crystal & case & functional & remark & C_Q(¹⁷O) [MHz] \\
\hline
amorphous InGaZnO4 quenched at 270 K/ps & O atom (bonded to 2 In and 1 Ga; 3.26 Å from the defect) at interstitial H (charge -1; as a hydroxyl; nearest metals Zn at 2.5 Å, In at 2.7 Å, Ga at 2.9 Å, In at 3.0 Å and In at 3.0 Å) & LAK on r²SCAN geometries & such values missed their lab check; a learned potential made the glass; it may ionize in a larger cell; metals trap two of the electrons, and in HSE06 such forms are almost never as stable as charge +1 & 3.74 \\